Computed values

DFT (PBEsol) gives VTi4CN4(001) surface (Immm, #71) (22.3 Å thick film) a mean distance to the nearest neighbour of 2.064 Å, a distance between the film's outermost nuclei of 20.73 Å and a shortest distance between two atoms of 1.951 Å.

DFT (PBEsol) gives Mg3STe2(11-20) surface (P3m1, #156) (8.7 Å thick film) a mean distance to the nearest neighbour of 2.570 Å, a distance between the film's outermost nuclei of 7.348 Å and a shortest distance between two atoms of 2.366 Å.